Simulation summary

At the r2SCAN level, threefold-coordinated Si atom bonded to two Si and one O, close to the HfSiO₄/Si(001) interface (0.6 Å into the Si from interface 2, the lower (001) face of Si against HfSiO4, total charge 0, reaction: Si-H + HF → Si-F + H2) (remark: one path at one site in one model; an end point may not be fully relaxed; not checked against measurements) shows an E_FS − E_IS of -0.79 eV.